Crystal, Space group, Method, Tensile modulus [GPa]
tetragonal B1 P1 S2 Se2, P-4, r2SCAN+rVV10, 68